Computed values

- 3C-carborundum (space group No. 216), Cl_{C}, charge +2, 1 unpaired electron: HSE06 (remark: from a small supercell, whose images affect the defect strongly) Cl–Si distance to the 4 nearest Si neighbors 2.29 angstrom, Cl–Si bond-stretching force constant (4 nearest Si neighbours) 2.0 eV/Å²